First-principles data

Calculations on tetragonal Pd4Ag3 (space group I4/mmm) with HSE06 hybrid DFT yield an atomic volume of 16.0 Å³/atom. With GAM, we obtain for NaAlS2 (space group P-4m2) an elastic stiffness constant C33 of 76.86 GPa, an elastic stiffness constant C44 of 6.26 GPa, a Poisson's ratio (Hill) of 0.364, an isotropic aggregate VP of 5.564 km/s, an isotropic aggregate VS of 2.573 km/s and a Debye temperature from elastic constants of 303.0 K.